Calculated properties

Calculations on an As-on-Se substitution in hexagonal zinc selenide (under +2% of biaxial strain in the (0001) plane, 1 in 18) with GGA-PBE (remark: doubtful) yield a total spin moment per cell of 0.234 μ_B and a highest spin magnetic moment among all atomic sites of 0.033 μ_B.

With GGA-PBE, we obtain for a neutral Zn vacancy in Zn4Te3S [P-43m, no. 215] (32-atom cell) (remark: doubtful: the moment doesn't fit the electron count, so bands are partly filled on this k-mesh) a total spin moment per cell of 0.889 μ_B and a highest spin magnetic moment among all atomic sites of 0.177 μ_B.

Calculations on an Al-on-Pb substitution in TiPb2S6 [P-3m1, no. 164] (1 in 8) with PBE+D3(BJ) (remark: doubtful: the moment doesn't fit the electron count, so bands are partly filled on this k-mesh) yield a total spin moment per cell of 0.504 μ_B and a highest spin magnetic moment among all atomic sites of 0.018 μ_B.

With rev-vdW-DF2, we obtain for a neutral Cu interstitial in Mg3ICl5 [P31m] (27-atom cell) a total spin moment per cell of 0.999 μ_B and a highest spin magnetic moment among all atomic sites of 0.264 μ_B.

With GGA-PBEsol, we obtain for a neutral As vacancy (next to 2 B and 2 Ga) in GaAl2B2As5 [Imm2, no. 44] (50-atom cell) (remark: doubtful: the moment doesn't fit the electron count, so bands are partly filled on this k-mesh) a total spin moment per cell of 0.853 μ_B and a highest spin magnetic moment among all atomic sites of 0.127 μ_B.

With RPBE, we obtain for a nanosheet of BC8 (far pair) (remark: doubtful) a total spin moment per cell of 0.050 μ_B.

With LAK, we obtain for S substituting for I (8-fold site) in Li4PbSe2I2 [P4/mmm] (25% S) a total spin moment per cell of 1 μ_B and a highest spin magnetic moment among all atomic sites of 0.149 μ_B.

With GGA-PBEsol, we obtain for a Bi-on-Hf substitution (site 1 of 2) in Hf2GeSiO8 [I-4, no. 82] (1 in 4) (remark: doubtful) a total spin moment per cell of 0.406 μ_B and a highest spin magnetic moment among all atomic sites of 0.083 μ_B.